DFT results

| formula | space group | case | theory | remark | result |
|---|---|---|---|---|---|
| Zn2Sn2As3P(001) | C2 | outermost layer half a plane of As, subsurface Zn, from the bulk band edges | HSE06 | - | ionization potential (IP) 4.9 eV |
| MgV2O4 | I41/a | Mg and V on each other's sites, charge: 0 | r2SCAN+U | - | energy cost of swapping two nearby atoms 0.75 eV |
| diamond-cubic Ge | Fd-3m | Sb on Ge's site next to Sn on Ge's site | HSE06 | - | complex binding energy (p-type limit, E_F = E_v, energy cost of separating the pair) 0.00 eV; complex binding energy (E_F = E_v + E_g/2, energy cost of separating the pair) 0.00 eV; complex binding energy (n-type limit, E_F = E_c, energy cost of separating the pair) 0.00 eV; complex binding energy (neutral pair from neutral constituents, energy cost of separating the pair) 0.00 eV |
| CaNi4O8 | R-3m | (01-12) surface, ending in 2 O over CaNi2, from the bulk band edges | r2SCAN+U | - | E_vac − E_CBM 4.6 eV |
| Ag3BiS3 | R3c | (11-20) surface, ending in Ag over AgS2 | r2SCAN | - | surface energy γ 0.4 J/m² |
| FexCo1−xSi (x = 0.5) | P213 | statistically disordered mixed crystal | r2SCAN | - | average NN distance d(Fe–Fe) 2.72 Å; average Fe–Co bond length 2.71 Å; average Fe–Si bond length 2.36 Å; average NN distance d(Co–Co) 2.69 Å; average Co–Si bond length 2.37 Å |
| Tm3Al2(101) | P42/mnm | outermost layer Al, subsurface Tm | r2SCAN | - | surface energy γ 1.3 J/m² |
| LaSi2P6(110) | Cmc21 | outermost layer P, subsurface 2 P, from the bulk band edges | r2SCAN | - | E_vac − E_CBM 4.0 eV |
| MgCd4S5 | R3m | native sulfur interstitial | r2SCAN+rVV10 with HSE06 band edges | - | zero-phonon energy for electron capture at a centre of charge +1 2.15 eV; relaxation energy for electron capture in charge state +1 0.96 eV; luminescence peak if a centre of charge +1 captures an electron radiatively 1.19 eV; emission FWHM at 300 K for electron capture in charge state +1 0.54 eV |
| Sr2Hf3O8 | C2/m | vacancy on the hafnium sublattice, 4h position, fractional coordinates 0, 0.26, 0.5 | r2SCAN with HSE06 band edges | further charges may be stable | zero-phonon energy for electron capture at a centre of charge -2 3.49 eV; relaxation energy for electron capture in charge state -2 3.57 eV; mean phonon energy ħω for electron capture at q = -2 53 meV; Huang–Rhys factor (lower bound) for electron capture in the -2 charge state 67.0; classical nonradiative multiphonon (NMP) barrier for electron capture in charge state -2 0.00 eV |
| orthorhombic Cu3Ge(001) | - | outermost layer CuGe, subsurface 2 Cu | r2SCAN | - | surface energy γ 1.0 J/m² |
| diamond cubic Si | Fd-3m | hydrogen interstitial neighboring a silicon vacancy | HSE06 | shallow levels aren't counted | max. stable charge state 1 e; minimum stable charge -1 e |